Computed values

[DD-r2SCAN] diamond cubic Si, substitutional bismuth next to chlorine at an interstitial site, M_tot = 0 μ_B at q = +2, M_tot = 1 μ_B at q = +1 (remark: one charge is never the lowest (negative U); the pair isn't bound at some charges; from an extrapolated curve; such values missed their lab check): relaxation energy (charge +1, from the geometry of charge +2) = 0.13 eV, Huang Rhys factor (charge +1, from the geometry of charge +2) = 9.0
[r2SCAN+rVV10//rev-vdW-DF2] Al(CH₃)₃ adsorbed on Al-terminated Al₃Ti(110) precovered with 8.6 Br per nm², A = 1.4 nm² (remark: the same calculation in rev-vdW-DF2 missed its lab check on clean surfaces; the surface itself rearranges; the layer rearranges into a lower form than its reference; an adsorbed state may be short-lived; it may split as it lands; the layer has a lower arrangement that the search missed; may include a further rebuilding of the surface): adsorption energy (negative if bound) = -0.51 eV
[DD-PBE0 on HSE06 geometries] ordered Hf₀.₅Zr₀.₅O₂ in Pc, aluminum substitutional on zirconium next to a tungsten substitutional on hafnium, polar orthorhombic phase, Hf and Zr in alternate (001) planes, charge -1, spin 1, about C1 symmetry, nucleus: Zr with 7 O at 2.04 to 2.28 Å, 3.46 Å from the atom with the most spin (remark: hardly checked against measurements for such a metal; the isotropic part lacks core polarization): axial ⁹¹Zr hyperfine coupling b (A∥ = a + 2b) = -0.36 MHz
[r2SCAN on HSE06 geometries] baddeleyite-type HfO₂, magnesium substitutional on hafnium next to a niobium substitutional on hafnium, charge 0, spin 1/2, about C1 symmetry, nucleus: O with 2 Hf at 2.00 to 2.01 Å and 1 Mg at 2.11 Å, 2.72 Å from the atom with the most spin (remark: this charge is never the stable one): quadrupole coupling eQVzz/h of ¹⁷O = 1.44 MHz, net spin on the atom (in its Voronoi cell) = 0.064 electrons
[optB88-vdW//rev-vdW-DF2] MoO₂Br–Br bond-breaking step MoO₂Br₂* → MoO₂Br* + Br* on Si-terminated Mo₃Si(110) with 3.7 N(CH₃)₂ nm⁻² preadsorbed, A = 1.35 nm² (remark: the same calculation in rev-vdW-DF2 missed its lab check on clean surfaces' barriers; the layer rearranges into a higher form than its reference, and a lower one may exist; the barrier may be too high, as the path starts above the reactants' lowest state; the search may have missed a lower arrangement of the layer): activation barrier from the adsorbed reactant = 0.72 eV
[r²SCAN] amorphous In-Ga-Zn oxide (In:Ga:Zn = 2:3:1), 12 O atoms (those within 4 Å of the defect) at interstitial H (charge -1; as H on metal; nearest metals In at 1.7 Å, In at 3.0 Å, Ga at 3.1 Å, Ga at 3.3 Å and Ga at 3.6 Å) (remark: not checked against measurements; a learned potential made the glass; usually not the lowest form at this charge; without the cell's charged background, about 0.2 eV higher per unit of positive charge): mean initial-state O 1s binding-energy shift (relative to the same atoms without the defect) = -0.13 eV
[RPBE on rescaled r2SCAN geometries] Al₃Cu₂ in P-3m1, freestanding NW (wire axis ∥ [0001], D = 0.61 nm), 10-atom Al₆Cu₄ repeat unit, axial transport at 300 K (remark: not checked against measurements; partly reconstructed from the ideal cut): ballistic conductance (Fermi level shifted by -0.2 eV) = 3.40 G₀, ballistic conductance (Fermi level shifted by -0.1 eV) = 1.46 G₀, ballistic conductance (Fermi level shifted by +0.1 eV) = 0.520 G₀, ballistic conductance (Fermi level shifted by +0.2 eV) = 2.31 G₀
[r²SCAN] non-crystalline In-Zn oxide of metal composition In:Zn = 1:3, In atom (with a share of the trapped electrons; neighbours O at 2.19, 2.24, 2.24 and 2.34 Å; nearest metal Zn at 2.78 Å; 2.46 Å from the defect) at interstitial H (charge -1; as a hydroxyl; nearest metals In at 2.5 Å, Zn at 2.5 Å, Zn at 2.6 Å, Zn at 2.6 Å and Zn at 2.7 Å) (remark: a learned potential made the glass; it may ionize in a larger cell; metals trap two of the electrons, and in HSE06 such forms are almost never as stable as charge +1; includes a lasting rearrangement of the glass): gain of s electrons in the atom's sphere (relative to the same atom without the defect) = 0.20
[BEEF-vdW on rev-vdW-DF2 geometries] clean NiAl(110) surface, ordered monolayer of the phosphonic acid C8H19O3P (R-PO(OH)2 → RPO3* + H2, R = octyl) (remark: not checked against measurements; a small difference, which magnifies errors; at one density or more, the molecules pull a cation off the surface, and may etch it): reaction energy per added molecule (on going from 3.46 to 4.33 per nm², negative if favourable) = 0.9 eV
[HSE06 on r2SCAN geometries] non-crystalline In-Ga oxide of metal composition In:Ga = 1:5, H atom (of a hydroxyl; nearest O at 1.002 and 1.62 Å; its O has Ga at 1.84 Å (which has 4 O), Ga at 1.95 Å (4 O)) at an O vacancy holding two H (charge +2; as one H on metal and a hydroxyl; the missing O was bonded to 3 Ga; nearest metals Ga at 1.8 Å, Ga at 2.1 Å, Ga at 2.1 Å, Ga at 3.1 Å and Ga at 3.6 Å) (remark: such values missed their lab check, which had only other elements; a learned potential made the glass): quadrupole coupling C_Q of ²H = 0.183 MHz, field-gradient asymmetry η = 0.11
[G0W0@ωB97X-D3(BJ)//ωB97X-D3(BJ)] gaseous GaMe2(CF3), name: dimethyl(trifluoromethyl)gallium (remark: not checked against measurements): binding energy of occupied level 14 (counted from the highest, with levels of like energy grouped) = 37.2 eV, binding energy of occupied level 15 (counted from the highest, with levels of like energy grouped) = 39.8 eV
[ωB97M-V/SMD//B3LYP-D4] reaction H₃PO₄ + Mo(O)₂(OH)(NHMo(O)₂(OH)) → P(O)(OH)₂(OMo(O)₂(OH)) + Mo(O)₂(OH)(NH₂) in water, 1 M undissociated species in pure water, implicit solvent only (remark: checked against only a few measurements): Gibbs energy of reaction at 25 °C = -55.5 kJ/mol, electronic energy of reaction = -63.3 kJ/mol
[PBE0-D3(BJ) on r2SCAN+rVV10 geometries] non-crystalline SiBCN with 8 atom % H (represented by Si₂₈B₂₄N₅₄C₈H₁₀), reaction Si-N + CH3OH → Si-OCH3 + H-N of one molecule with one Si-N bond, for one representative 1.75 Å Si–N bond, attacked Si coordinated by 4 N, leaving N by 3 Si, at 99° and 125° to the breaking bond (remark: the glass is a bond-switching model; this glass's gap and easiest reactions may be those of defects): computed gap of the cell at Γ (before the molecule comes) = 3.82 eV, computed gap of the cell at Γ (with the molecule beside it, before it reacts) = 3.84 eV
[binary-encounter-Bethe (BEB) theory on G0W0 levels//ωB97X-D3(BJ)] gaseous SeH(NHtBu), name: (tert-butylamido)hydridoselenium (remark: not checked against measurements): total electron-impact ionization cross section at 70 eV = 19.0 Å², total electron-impact ionization cross section at 100 eV = 18.3 Å², total electron-impact ionization cross section at 200 eV = 14.2 Å², total electron-impact ionization cross section at 500 eV = 8.17 Å², total electron-impact ionization cross section at 1000 eV = 4.91 Å²
[r²SCAN] amorphous In-Ga-Zn oxide (In:Ga:Zn = 4:1:1), nearest metal to an H on metal at interstitial H (charge -1) (remark: such values missed their lab check, which had only other elements; a learned potential made the glass; some sites aren't minima in HSE06; some sites include a lasting rearrangement of the glass; most sites probably have a lower form): size of the quadrupole coupling C_Q of ¹¹⁵In (mean over 15 sites where that is In) = 254 MHz, size of the quadrupole coupling C_Q of ¹¹⁵In (lowest of 15 sites where that is In) = 167 MHz, size of the quadrupole coupling C_Q of ¹¹⁵In (highest of 15 sites where that is In) = 377 MHz, scatter (1σ) of the size of the quadrupole coupling C_Q of ¹¹⁵In (over 15 sites where that is In) = 66 MHz, size of the quadrupole coupling C_Q of ¹¹⁵In (mean over the 9 sites where it's bonded to 4 O and 1 H) = 239 MHz
[HISS] O vacancy near the interface of amorphous SiO2 on rutile SnO2(101), 1.9 Å into the rutile SnO2 from interface 1, total charge +1, reaction: H in the O vacancy → the vacancy + H on a nearby anion (remark: one path at one site in one model; not checked against measurements): reaction energy (final less initial state) = -0.11 eV